Computed values

MVS gives ScCo [#63] (lattice fixed to that of YCo) an average DOS within approximately ±0.2 eV of the Fermi level of 0.923 states/eV per atom, a spin polarization near the Fermi level of -40.24 % and a max. atomic spin moment m_s of 1.648 Bohr magnetons.
DFT (LDA) gives NbSiSe [#129] (-1.6% biaxial strain parallel to (001)) an average DOS within approximately ±0.2 eV of the Fermi level of 0.442 states/eV per atom.